First-principles data

[DFT (LDA)] Sn2Pb2TeS2Se (Cm, no. 8) (remark: doubtful: it includes the strain energy of another functional's geometry): alloy formation enthalpy from the Cm parent compounds Pb2Sn2S3Se and Pb2Sn2Te3Se = 12.90 meV atom⁻¹